rVV10 predicts that YLiI₄ (space group P2/m) has a mean atomic volume of 36.9 Å3/atom.
PET-MAD-S 1.6+D3(BJ) (machine-learned potential) predicts that Sn₂ZrS₃Se₃ (space group P3m1) (uniaxial strain ε = +1.5% along [112̄0]) (remark: without LO-TO splitting) has a highest optical phonon frequency at Γ of 332 cm-1.
r2SCAN+rVV10 gives YHBrI (space group P63mc) a mh* (harmonic average over directions) of 0.929 m_0.
r²SCAN predicts that monoclinic Y2O3 (space group C2/m) (+2.25% shear strain between [100] and [010]) has a min. optical phonon freq. at Γ (imag. as negative) of 91.71 cm-1, an orientationally averaged electronic relative permittivity εr,∞ of 4.036 and a static refractive index n(0) averaged over directions of 2.009. Experiment gives unstrained Y2O3 (B, C2/m) a refractive index of 1.97 (at 589 nm). Experiment gives unstrained Y2O3 (Ia-3) an electronic permittivity of 3.64.
PET-OMat-S (machine-learned potential) gives Zr5SiN8 (space group R-3m) a bulk modulus B0 of 193 GPa.
PET-OMat-S (machine-learned potential) gives NiLaGe (space group P6̄m2) a formation enthalpy of -0.72 eV/atom.
r2SCAN+rVV10 gives Zr2CO (space group R-3m) (at 2 GPa) a mean atomic volume of 12.5 Å3/atom.
r2SCAN+D3(BJ) predicts that ordered Cd₀.₈Hg₀.₂Te (space group R3m) has a mh* (harmonic average over directions) of 0.151 m_0.
SevenNet-l3i5 (machine-learned potential) predicts that Ga₂AgRh₃ (space group P2/m) has a mean atomic volume of 14.8 Å3/atom.
HSE06 gives Nb6Pt3CuNi2 (space group C2/m) a formation enthalpy of -0.41 eV/atom.
vdW-DF2 gives NbVW (space group Imma) a mean atomic volume of 17.3 Å3/atom.
r²SCAN gives Ti₂Ba₃S₇ (space group I4/mmm) a mean atomic volume of 24.3 Å3/atom.
GGA-PBEsol predicts that ordered Ge₀.₃₇₅Si₀.₆₂₅ (space group R3m) (uniaxial strain ε = -1.6% along [0001]) (remark: without LO-TO splitting) has a highest optical phonon frequency at Γ of 490 cm-1.
r2SCAN+D3(BJ) gives famatinite-type In₀.₂₅Ga₀.₇₅N a min. optical phonon freq. at Γ (imag. as negative) of 164.2 cm-1, an orientationally averaged electronic relative permittivity εr,∞ of 6.056 and a static refractive index n(0) averaged over directions of 2.461.
BEEF-vdW gives Na2CaZnF6 (space group Fm-3m) a mean atomic volume of 15.5 Å3/atom.
r²SCAN gives wurtzite indium phosphide (space group P6₃mc) a polycrystalline longitudinal sound velocity of 4.902 km s⁻¹, a vt (polycrystal) of 2.699 km s⁻¹ and a θD from elastic constants of 303.3 K. Measurements on InP (F-43m) find a Debye temperature of 321 K. Measurements on InP (zincblende, F-43m) find a longitudinal speed of sound of 5.13 km/s (300 K) and a transverse speed of sound of 3.1 km/s (300 K).
GGA-PBEsol gives Al₂MgSe₂S₂ (space group P2) a static dielectric constant ε0 of 8.0.
PET-OMAD-S (machine-learned potential) predicts that ordered BaRh₂GeAs₀.₅P₀.₅ (space group Amm2) has a formation enthalpy of -0.86 eV/atom.
optB88-vdW gives W₂V (space group I4/mmm) a min. optical phonon freq. at Γ (imag. as negative) of 158.0 cm-1.
GGA-PBEsol gives ordered AlP₀.₅As₀.₂₅Sb₀.₂₅ (space group R3m) a c44 of 32.88 GPa, a Poisson's ratio from the Hill-averaged bulk and shear moduli of 0.274, a Vickers hardness HV from an empirical formula of 5.793 GPa, a polycrystalline longitudinal sound velocity of 6.116 km s⁻¹, a vt (polycrystal) of 3.413 km s⁻¹ and a θD from elastic constants of 397.2 K.
HSE06 gives MoZrSe₃Te (space group P3m1) (shear strain of +1.5% between the [11̄00] and [0001] directions) a N(E) within ~0.2 eV of EF of 0.234 states/eV per atom.
BLYP gives ordered In₀.₅Al₀.₅As₀.₇₅P₀.₂₅ (space group Amm2) a calculated Eg^dir of 0.832 eV.
PET-OMat-S (machine-learned potential) predicts that ordered In₀.₇₅Ga₀.₂₅P₀.₇₅Sb₀.₂₅ (space group R3m) (remark: without LO-TO splitting) has a highest optical phonon frequency at Γ of 332 cm-1.
MACE-MPA-0 (machine-learned potential) gives Ba3OTe2 (space group P-3m1) a min. optical phonon freq. at Γ (imag. as negative) of -73.96 cm-1.
SevenNet-0 (machine-learned potential) predicts that Rh₃BaB₂ (space group P6/mmm) (biaxially strained by +2% in the (0001) plane) (remark: without LO-TO splitting) has a highest optical phonon frequency at Γ of 433 cm-1.
HSE06 gives Na₂AsF₅ (space group I4mm) a calculated density of 3.114 g/cm³, a mean NN distance of 2.024 Å, a length of lattice vector a of 5.812 Å, a c of 6.816 Å and a mean Na-site bond distance (CN = 10) of 2.732 Å.
r²SCAN predicts that ordered W₀.₅Mo₀.₅Pt (space group P4/mmm) has a formation enthalpy of -0.22 eV/atom.
LDA gives NaIrSe2 (space group R3m) an electron effective mass of 0.25 m_0.
r²SCAN predicts that Cd₂RuZr₃ (space group P4/mmm) (remark: without LO-TO splitting) has a highest optical phonon frequency at Γ of 216 cm-1.
SCAN predicts that Ta2W2CN3 (space group Pmm2) has a N(E) within ~0.2 eV of EF of 0.307 states/eV per atom.
DD-RSH-CAM predicts that Rb₂SeBr₄ (space group I4/mmm) (biaxially strained by -1% in the (110) plane) has a calculated band gap of 4.33 eV.
PET-OMat-S (machine-learned potential) gives potassium calcium bromide (KCaBr₃) (space group Cmcm) (-2.25% biaxial strain in (001), no Poisson relaxation) a strain-induced change in total energy of 4.435 meV per atom and an average in-plane stress (σxx + σyy)/2 (tensile > 0) of -0.995 GPa.